First-principles data

Task: estimate the DFT-PBEsol result for RbCoSe₂ (space group I4̄m2) (remark: doubtful).
Answer: Fermi velocity averaged over the Fermi surface 3.062 10⁵ m/s

Q: What does DFT-r2SCAN give for orthorhombic LaTaO₄ (-1.5% (100) biaxial strain)?
A: The lowest optical phonon frequency at Γ (imaginary shown as negative) is 38.30 cm^-1.

Q: What does PBEsol0+SOC give for Al₄GeHfO₁₀ (space group Amm2) (under 10 GPa)?
A: The calculated minimum direct band gap is 7.041 eV.

Q: What does SevenNet-l3i5 (machine-learned potential) give for Hf₃NbCN₃ (space group Pm3̄m)?
A: The atomic volume is 11.7 Å3/atom.

Q: What does DFT-r2SCAN give for Ba₂PI (space group R3m)?
A: The electron band mass is 0.61 m_e.

Q: What does DFT-PBEsol give for B₂NP (space group Pmn2₁) (under 9 GPa) (remark: without LO-TO splitting)?
A: The maximum zone-center phonon frequency (no LO-TO splitting) is 1037 cm^-1.

Task: estimate the DFT-r2SCAN result for β-MoB (space group Cmcm).
Answer: lowest optical phonon frequency at Γ (imaginary shown as negative) 201.7 cm^-1

Q: What does optPBE-vdW give for SrPt₂ZnIn (space group I4̄m2)?
A: The atomic volume is 22.2 Å3/atom.